DFT results

GaAl3O6 (R3), +2.4% biaxial strain in the (0001) plane by DFT (r2SCAN) => conduction-band effective mass 0.36 m₀
YSc2GaN4 (C2/m), -2.4% uniaxial strain along [001] by DFT (r2SCAN) => conduction-band effective mass 0.29 m₀